First-principles data

HSE06 gives BaGa5 [P6/mmm] a DOS within ~0.2 eV of E$_F$ of 0.419 states/eV per atom.

r2SCAN+SOC gives Ge$_5$C [P3m1] a DOS within ~0.2 eV of E$_F$ of 0.063 states/eV per atom.

HSE06 gives Fe$_2$TaZr [P4/mmm] (cell parameters taken from ZrTaRu$_2$) a DOS within ~0.2 eV of E$_F$ of 0.605 states/eV per atom, a spin polarization ratio near the Fermi energy of -28.28 % and a max. atomic spin moment m$_s$ of 2.806 μ_B.

HSE06 predicts that SnNi [P6$_3$/mmc] (+1.5% uniaxial strain parallel to [0001]) has a DOS within ~0.2 eV of E$_F$ of 0.403 states/eV per atom, a mean Fermi speed of 9.233 10⁵ m/s, an energy difference ΔE with respect to the unstrained lattice of 1.529 meV per atom and a σ (uniaxial, tension positive) of 1.876 GPa.

r2SCAN gives Sn$_4$NiIr [P4/mmm] a DOS within ~0.2 eV of E$_F$ of 0.292 states/eV per atom, an isotropically averaged Drude plasma energy of 5.058 eV, a free-carrier plasma energy in the ab plane of 5.254 eV, a Drude ħω_p (c-axis component) of 4.642 eV, a direction-averaged ρλ of 17.34 10⁻¹⁶ Ω m² and a product of resistivity and electron mean free path in the ab plane of 15.89 10⁻¹⁶ Ω m².

AM05 predicts that Ru$_2$YGeSi [I4mm] has a DOS within ~0.2 eV of E$_F$ of 0.544 states/eV per atom.

HSE06 predicts that SnNiAg [P4/nmm] has a DOS within ~0.2 eV of E$_F$ of 0.440 states/eV per atom.

WC gives PdRh2 [Immm] a DOS within ~0.2 eV of E$_F$ of 1.785 states/eV per atom and a mean Fermi speed of 3.135 10⁵ m/s.